Computed values

With GW (G₀W₀@r2SCAN), we obtain for Mg₂Al₂Se₅ [P3̄m1, no. 164] a computed E_g of 2.89 eV.

Calculations on AgIn₅Se₄S₄ [P4̄2m, no. 111] with hybrid DFT (HSE06) yield a computed E_g of 1.20 eV.

With hybrid DFT (HSE06), we obtain for tungsten tetrachloride [P1̄, no. 2] a computed E_g of 1.16 eV.

With r2SCAN+rVV10, we obtain for RbTl2TcBr8 [P2/m] a computed E_g of 0.08 eV.